At the transition-state theory on HSE06-D3(BJ)//r2SCAN+rVV10 level, the etch step (*Ge)(*GeH)(*Si)Si(OH) + H2O(g) + H2O(g) → (*GeH)(*Si)Si(OH)2 + *GeH + H2O(g) (H2O breaking the Si-Ge back bond, with a second H2O as the proton's relay) on Si0.5Ge0.5(100)-(2×1):H (one H per dimer atom) (at the Si that starts bonded to O at 1.66, Si at 2.36, Ge at 2.40 and Ge at 2.47 Å, whose 2.40 Å bond breaks, 1.22 nm² cell) (remark: r2SCAN+rVV10 missed its lab check on barriers; one random arrangement of the alloy) shows a log base 10 of the per-second reaction rate constant of the adsorbed species at 25 °C of -15.2, a log base 10 of the per-second reaction rate constant of the adsorbed species at 250 °C of -4.1 and a log base 10 of the per-second reaction rate constant of the adsorbed species at 600 °C of 1.8.

At the transition-state theory on HSE06-D3(BJ)//r2SCAN+rVV10 level, the reaction Sn (second layer) + Si (top layer) → Sn (top layer) + Si (second layer) (direct exchange between the top two layers; the two bonded atoms swap places directly, with no adatom or vacancy to help) on Si(001)-(2×1):H at an in-plane strain of −3.0% (2.22 nm² cell) (remark: not checked against measurements) shows a common logarithm of the reaction rate constant over the barrier (s⁻¹) at T = 400 °C of -4.6, a common logarithm of the reaction rate constant over the barrier (s⁻¹) at T = 600 °C of -0.4, a common logarithm of the reaction rate constant over the barrier (s⁻¹) at T = 800 °C of 2.3 and a common logarithm of the reaction rate constant over the barrier (s⁻¹) at T = 1000 °C of 4.1.

At the transition-state theory on HSE06-D3(BJ)//r2SCAN+rVV10 with a CCSD(T) cluster correction level, the reaction GeH4(g) → GeH3* + H* (dissociative adsorption) at the two atoms of one dimer (bare Si and bare Si) on otherwise Cl-terminated Si(001)-(2×1) (2.36 nm² cell) (remark: r2SCAN+rVV10 missed its lab check on barriers) shows a log10[k(800 °C)/s⁻¹], starting from the adsorbed state of 10.6 and a log10[k(1000 °C)/s⁻¹], starting from the adsorbed state of 10.9.

At the transition-state theory on HSE06-D3(BJ)//r2SCAN+rVV10 with a ωB97M-V cluster correction level, the reaction PH2* → PH* + H* (decomposition of an adsorbed fragment; the group's H moves to a surface C atom that is two bonds from its site) at two neighbouring top atoms (C-PH2 and bare C) on 4H-SiC(000-1) that is otherwise covered with H (0.98 nm² cell) (remark: r2SCAN+rVV10 missed its lab check on barriers) shows a common logarithm of the reaction rate constant over the barrier (s⁻¹) at T = 1100 °C of 10.6, a common logarithm of the reaction rate constant over the barrier (s⁻¹) at T = 1350 °C of 10.9 and a common logarithm of the reaction rate constant over the barrier (s⁻¹) at T = 1600 °C of 11.2.

According to transition-state theory on r2SCAN+rVV10, the reaction O-Mo(NMe2)3* → O-MoH(NMe2)2* + MeN=CH2 (β-hydride elimination; following O-H* + Mo(NMe2)4 → O-Mo(NMe2)3* + HNMe2; the grafted Mo is bonded to one O of the surface) on alpha-cristobalite SiO2 (101) surface, single silanol coverage 4.9 /nm² (1.63 nm² cell) (remark: not checked against measurements; the products lie above the transition state) has a common logarithm of the reaction rate constant over the barrier (s⁻¹) at T = 100 °C of 2.9, a common logarithm of the reaction rate constant over the barrier (s⁻¹) at T = 200 °C of 4.9, a common logarithm of the reaction rate constant over the barrier (s⁻¹) at T = 300 °C of 6.2 and a common logarithm of the reaction rate constant over the barrier (s⁻¹) at T = 400 °C of 7.2.

At the transition-state theory on rev-vdW-DF2//r2SCAN+rVV10 level, the etch step *RuO + *O → RuO2(g) (the Ru is an adatom, and takes O from the terrace) on Ru(0001) with 8.9×10¹⁴ O/cm² on its terrace (1.01 nm² cell) (remark: not checked against measurements; the products lie above the transition state) shows a log10(k [s⁻¹]) of the activated step at 25 °C of 5.5, a log10(k [s⁻¹]) of the activated step at 250 °C of 8.9 and a log10(k [s⁻¹]) of the activated step at 600 °C of 10.8.

According to transition-state theory on RPBE//r2SCAN+rVV10, the reaction OMe* → H2C=O* + H* (ligand's decomposition on a metal; following MeOH → OMe* + H) on bare Mo(110) surface (1.12 nm² cell) has a common logarithm of the reaction rate constant over the barrier (s⁻¹) at T = 100 °C of 1.8, a common logarithm of the reaction rate constant over the barrier (s⁻¹) at T = 200 °C of 4.1, a common logarithm of the reaction rate constant over the barrier (s⁻¹) at T = 300 °C of 5.6 and a common logarithm of the reaction rate constant over the barrier (s⁻¹) at T = 400 °C of 6.7.

At the transition-state theory on r2SCAN+rVV10 level, the reaction Ru(dmbd)(CO)3 → Ru(dmbd)(CO)2* + CO* (dissociative adsorption; dmbd = 2,3-dimethylbutadiene) on bare Pt(111) surface (1.07 nm² cell) (remark: this method missed its lab check on barriers; its electronic state is in doubt) shows a log10[k(100 °C)/s⁻¹], starting from the adsorbed state of 11.8 and a log10[k(200 °C)/s⁻¹], starting from the adsorbed state of 12.1.

At the transition-state theory on rev-vdW-DF2//r2SCAN+rVV10 level, the reaction AsH2* + H* → AsH* + H2(g) (elimination from an adsorbed fragment; the group's H leaves with the other site's H) at a threefold atom at the trench's edge and the dimer atom that it bears (Ga-AsH2 and As-H) on otherwise clean GaAs(001) with the β2(2×4) reconstruction (2.55 nm² cell) (remark: not checked against measurements) shows a common logarithm of the reaction rate constant over the barrier (s⁻¹) at T = 400 °C of 2.3, a common logarithm of the reaction rate constant over the barrier (s⁻¹) at T = 550 °C of 4.5 and a common logarithm of the reaction rate constant over the barrier (s⁻¹) at T = 700 °C of 6.0.

At the transition-state theory on rev-vdW-DF2//r2SCAN+rVV10 level, the reaction N-Ti(NMe2)3* + NH3 → N-Ti(NH2)(NMe2)2* + HNMe2 (co-reactant's ligand exchange; following N-H* + Ti(NMe2)4 → N-Ti(NMe2)3* + HNMe2; the grafted Ti is bonded to one NH of the surface) on β-Si3N4(0001) with 6.0 NH2 and 6.0 NH per nm² (1.50 nm² cell) (remark: r2SCAN+rVV10 missed its lab check on barriers) shows a log10[k(300 °C)/s⁻¹], starting from the adsorbed state of 7.5 and a log10[k(400 °C)/s⁻¹], starting from the adsorbed state of 8.4.

At the transition-state theory on rev-vdW-DF2//r2SCAN+rVV10 level, the reaction (O)2AlCl* + H2O → (O)2Al(OH)* + HCl (co-reactant's ligand exchange; following O-H* + AlCl3 → O-AlCl2* + HCl and then O-H* + O-AlCl2* → (O)2AlCl* + HCl; the grafted Al is bonded to two O and one OH of the surface) on hydroxylated alpha-Al2O3 (0001) surface with 15.3 bridging OH groups per square nanometre (1.37 nm² cell) (remark: r2SCAN+rVV10 missed its lab check on barriers; the products lie above the transition state; the saddle may be that of another motion) shows a log10[k(300 °C)/s⁻¹], starting from the adsorbed state of 8.5 and a log10[k(400 °C)/s⁻¹], starting from the adsorbed state of 9.0.

According to transition-state theory on HSE06-D3(BJ)//r2SCAN+rVV10, the reaction O-SnBr3* + H2O → O-SnBr2(OH)* + HBr (co-reactant's ligand exchange; following O-H* + SnBr4 → O-SnBr3* + HBr; the grafted Sn is bonded to two O of the surface) on non-crystalline InGaZnO4 with 6.9 surface OH per nm² (1.16 nm² cell) (remark: r2SCAN+rVV10 missed its lab check on barriers; a lower path may exist; one patch of a glass that a learned potential made; the barrier may be largely the molecule's release from another site; the products lie above the transition state; the saddle may be that of another motion) has a log10[k(400 °C)/s⁻¹], starting from the adsorbed state of 1.8.

At the transition-state theory on r2SCAN+rVV10 level, the reaction Ge (adatom) + In (top layer) → Ge (top layer) + In (adatom) (an adatom's exchange into the top layer) on bare InN(11-20) (1.40 nm² cell) (remark: not checked against measurements) shows a common logarithm of the reaction rate constant over the barrier (s⁻¹) at T = 400 °C of 7.1, a common logarithm of the reaction rate constant over the barrier (s⁻¹) at T = 550 °C of 8.1 and a common logarithm of the reaction rate constant over the barrier (s⁻¹) at T = 700 °C of 8.8.

At the transition-state theory on r2SCAN+rVV10 level, the reaction SiH3* + H* → SiH2* + H2(g) (elimination from an adsorbed fragment; the group's H leaves with the other site's H) at two bonded surface atoms (Ge-SiH3 and Ge-H) on H-terminated Ge(110) except at the reaction site (1.36 nm² cell) (remark: not checked against measurements) shows a common logarithm of the reaction rate constant over the barrier (s⁻¹) at T = 300 °C of -6.2, a common logarithm of the reaction rate constant over the barrier (s⁻¹) at T = 400 °C of -3.4 and a common logarithm of the reaction rate constant over the barrier (s⁻¹) at T = 500 °C of -1.3.

According to transition-state theory on rev-vdW-DF2//r2SCAN+rVV10, the reaction In (second layer) + Si (top layer) → In (top layer) + Si (second layer) (direct exchange between the top two layers; the two bonded atoms swap places directly, with no adatom or vacancy to help) on clean Si(001)-2×1 (2.36 nm² cell) (remark: not checked against measurements; the surface rearranged as it relaxed) has a common logarithm of the reaction rate constant over the barrier (s⁻¹) at T = 400 °C of 7.5, a common logarithm of the reaction rate constant over the barrier (s⁻¹) at T = 600 °C of 8.9, a common logarithm of the reaction rate constant over the barrier (s⁻¹) at T = 800 °C of 9.7 and a common logarithm of the reaction rate constant over the barrier (s⁻¹) at T = 1000 °C of 10.3.

According to transition-state theory on rev-vdW-DF2//r2SCAN+rVV10, the reaction H* + H* → H2(g) (recombinative desorption) at neighbouring atoms of two dimers in one row (Si-H and Si-H) on H-covered Si(001)-2×1, with one Ga atom as the first atom's partner in its dimer (no H on Ga, 2.36 nm² cell) (remark: r2SCAN+rVV10 missed its lab check on barriers) has a common logarithm of the reaction rate constant over the barrier (s⁻¹) at T = 400 °C of -0.7, a common logarithm of the reaction rate constant over the barrier (s⁻¹) at T = 600 °C of 2.8, a common logarithm of the reaction rate constant over the barrier (s⁻¹) at T = 800 °C of 5.0 and a common logarithm of the reaction rate constant over the barrier (s⁻¹) at T = 1000 °C of 6.4.